Simulation summary

At the transition-state theory on PBEsol with r2SCAN+rVV10's prefactor level, a Rh adatom on Ir(111) (remark: the same calculation in r2SCAN+rVV10 missed its lab check on barriers) shows a rate per path of hopping in the easiest direction (25 °C) of 2e+08 s⁻¹, a rate per path of hopping in the easiest direction (100 °C) of 1.3e+09 s⁻¹, a rate per path of hopping in the easiest direction (250 °C) of 1.2e+10 s⁻¹ and a rate per path of hopping in the easiest direction (400 °C) of 3.8e+10 s⁻¹.

At the transition-state theory on HSE06-D3(BJ)//r2SCAN+rVV10 level, the reaction HfCl4 → HfCl3* + Cl* (opening one of the surface's Si-O bonds) on amorphous SiO2 slab terminated by 4.1 F per nm² (1.45 nm² cell, gas at 10 Pa) (remark: r2SCAN+rVV10 missed its lab check on sticking probabilities; one patch of a glass that a learned potential made; the product can fall back, so it assumes a further step that takes 1 s; the slab has a lower form; with estimated vibrations) shows a log10 of the net rate per site in s⁻¹, ignoring competing reactions (150 °C) of -7.5, a log10 of the net rate per site in s⁻¹, ignoring competing reactions (250 °C) of -6.9, a log10 of the net rate per site in s⁻¹, ignoring competing reactions (350 °C) of -7.8 and a log10 of the net rate per site in s⁻¹, ignoring competing reactions (450 °C) of -8.6.

According to a collision-limit estimate on CCSD(T)//PBE0-D3(BJ), the gas-phase reaction PbMe4 → PbMe3 + Me (remark: not checked against measurements) has a log10 of an upper bound on the high-pressure rate constant in s⁻¹ (200 °C) of -7.7, a log10 of an upper bound on the high-pressure rate constant in s⁻¹ (300 °C) of -3.1 and a log10 of an upper bound on the high-pressure rate constant in s⁻¹ (400 °C) of 0.2.

At the RPBE//rev-vdW-DF2 level, the reaction (Cp)* → cyclo[CCHCHCHCH]* + H* on Rh(111) precovered with 9.9 O per nm² (1.01 nm² cell) (remark: not checked against measurements; the layer rearranges into a higher form than its reference, and a lower one may exist; the search may have missed a lower arrangement of the layer) shows a reaction energy (each species adsorbed separately) of 1.12 eV.

According to ωB97M-V//PBE0-D3(BJ), the gas-phase reaction TiH(NMe2)3 → Ti(NMe2)2 + HNMe2 (remark: not checked against measurements; the saddle lies below the separated products; the program warned about an electronic state; the products need a change of spin) has an activation enthalpy at 298 K (one step) of 199.5 kJ/mol, a Gibbs energy of activation at 298 K and 1 bar (one step) of 195 kJ/mol, a Gibbs energy of activation at 500 K and 1 bar (one step) of 193 kJ/mol and a Gibbs energy of activation at 700 K and 1 bar (one step) of 192 kJ/mol.

According to PBE0-D3(BJ)//ωB97X-D3(BJ), the gas-phase dissociative ionization e⁻ + GeEt2 → GeEt + C2H5⁺ + 2 e⁻ (remark: not checked against measurements) has a thermochemical threshold energy at 0 K of 10.63 eV.

At the RPBE + defect scattering theory level, Ti on Si's site in PtSi (Pnma) (remark: not checked against measurements; the crystal distorts easily, so it may depend on the cell) shows a residual resistivity in the dilute limit (averaged over directions) of 30.1 μΩ cm per at.%.

According to LAK on r2SCAN geometries, an O atom (bonded to 1 In and 2 Ga; 1.98 Å from the defect) at an O vacancy (charge +2; the missing O was bonded to 2 In and 1 Ga; nearest metals In at 2.1 Å, In at 2.7 Å, Ga at 3.0 Å, Ga at 3.1 Å and Ga at 3.2 Å) in In-Ga-O in the amorphous phase (In:Ga at. ratio 1:1) (remark: such values missed their lab check; a learned potential made the glass; includes a lasting rearrangement of the glass) has a quadrupole coupling C_Q of ¹⁷O of -5.00 MHz.